First-principles data

We ran PBE+D3(BJ) on Al5PAs2Sb2 (space group Cm) (-1.2% uniaxial strain along [001]) and found that its computed band gap is 1.0 eV.